DFT results

crystal & system & functional & remark & 0 K bond dissociation energy [eV] \\
\hline
dissociation of RuH$_{2}$ into RuH and H in the gas phase & - & B2GP-PLYP-D3(BJ)//ωB97X-D3(BJ) & not checked against measurements & 2.52 \\
dissociation of SiHBrI into SiHBr and I in the gas phase & - & ωB97M-V//ωB97X-D3(BJ) & not checked against measurements & 1.71 \\
dissociation of GeF$_{2}$(NH$_{2}$)$_{2}$ into GeF(NH$_{2}$)$_{2}$ and F in the gas phase & - & r²SCAN-D4//ωB97X-D3(BJ) & not checked against measurements & 5.44 \\
the gas-phase dissociation MoClBr3 → MoClBr2 + Br & - & r²SCAN-D4//ωB97X-D3(BJ) & not checked against measurements & 3.11 \\
dissociation of CoOBr$_{2}$ into CoOBr and Br in the gas phase & - & PBE0-D3(BJ)//ωB97X-D3(BJ) & not checked against measurements; the double hybrid and the other functionals disagree & 1.32 \\
gas-phase dissociation AlMe2Ph → AlMePh + CH3 & - & ωB97M-V//ωB97X-D3(BJ) & not checked against measurements & 3.69 \\
gas-phase dissociation LaMeCl2 → LaMeCl + Cl & - & CCSD(T)//ωB97X-D3(BJ) & not checked against measurements & 5.26 \\
gas-phase dissociation ZnMe(CH2SiMe3) → ZnMe + CH2SiMe3 & - & B2GP-PLYP-D3(BJ)//ωB97X-D3(BJ) & not checked against measurements & 3.16 \\
the gas-phase dissociation MoCl3(NCMe) → MoCl2(NCMe) + Cl & NCMe: acetonitrile & ωB97M-V//ωB97X-D3(BJ) & not checked against measurements & 3.12 \\
gas-phase dissociation aniline → Ph + NH2 & - & ωB97M-V//ωB97X-D3(BJ) & not checked against measurements & 4.48 \\
the gas-phase dissociation SiH2FBr → SiH2F + Br & - & PBE0-D3(BJ)//ωB97X-D3(BJ) & not checked against measurements & 4.06 \\
the gas-phase dissociation Sb(NH2)2 → Sb(NH2) + NH2 & - & CCSD(T)//ωB97X-D3(BJ) & not checked against measurements; a ground state's spin is unsure & 2.58 \\
dissociation of HfClBr into HfCl and Br in the gas phase & - & PBE0-D3(BJ)//ωB97X-D3(BJ) & not checked against measurements & 4.59 \\
gas-phase dissociation InMe2(OH2) → InMe2 + H2O & - & r²SCAN-D4//ωB97X-D3(BJ) & not checked against measurements & 0.32 \\
cleavage of the FeF$_{2}$(CO)–CO bond in gas-phase FeF$_{2}$(CO)$_{2}$ & - & B2GP-PLYP-D3(BJ)//ωB97X-D3(BJ) & not checked against measurements & 0.46 \\
the gas-phase dissociation BCl(OEt) → BCl + OEt & - & B2GP-PLYP-D3(BJ)//ωB97X-D3(BJ) & not checked against measurements; a structure keeps a stray imaginary mode & 4.26 \\